r²SCAN predicts that CuMn$_3$Sn$_2$S$_8$ (space group No. 160) has a quadrupole coupling size (Mn) of 11.8 MHz and a highest NQR line (Mn) of 3.24 MHz.
r²SCAN predicts that Ca$_2$In$_6$Sn (space group No. 164) has a quadrupole coupling size (In) of 117 MHz, a highest NQR line (In) of 18.8 MHz, a field gradient Vzz (Sn) of -5.93 ×10²¹ V/m² and a field gradient's asymmetry (Sn) of 0.00.
r²SCAN predicts that BaPt$_2$Ge$_2$ (space group No. 139) has a quadrupole coupling size (Ge) of 36.6 MHz and a highest NQR line (Ge) of 6.10 MHz.
r²SCAN gives MgNbRu$_2$ (space group No. 123) a quadrupole coupling size (Nb) of 18.7 MHz, a highest NQR line (Nb) of 3.12 MHz, a field gradient Vzz (Ru) of -3.90 ×10²¹ V/m², a field gradient's asymmetry (Ru) of 0.00, a quadrupole coupling size (Ru) of 43.4 MHz and a highest NQR line (Ru) of 13.0 MHz.
r²SCAN gives Ni$_2$InSn (space group No. 59) a quadrupole coupling size (In) of 171 MHz, a highest NQR line (In) of 28.5 MHz, a field gradient Vzz (Sn) of 10.8 ×10²¹ V/m² and a field gradient's asymmetry (Sn) of 0.25.
r²SCAN predicts that CaAg$_4$ZnIn$_2$ (space group No. 166) has a quadrupole coupling size (Zn) of 0.766 MHz, a highest NQR line (Zn) of 0.230 MHz, a field gradient Vzz (In) of 7.56 ×10²¹ V/m², a field gradient's asymmetry (In) of 0.00, a quadrupole coupling size (In) of 141 MHz and a highest NQR line (In) of 23.5 MHz.
r²SCAN gives NaBrF$_6$ (space group No. 148) a quadrupole coupling size (Br) of 1.81 MHz, a highest NQR line (Br) of 0.904 MHz, a field gradient Vzz (F) of 20.4 ×10²¹ V/m² and a field gradient's asymmetry (F) of 0.04.
r²SCAN gives Sc$_3$Cu$_3$Bi$_4$ (space group No. 220) a quadrupole coupling size (Cu) of 4.03 MHz, a highest NQR line (Cu) of 2.01 MHz, a field gradient Vzz (Bi) of -25.8 ×10²¹ V/m², a field gradient's asymmetry (Bi) of 0.00, a quadrupole coupling size (Bi) of 263 MHz and a highest NQR line (Bi) of 43.8 MHz.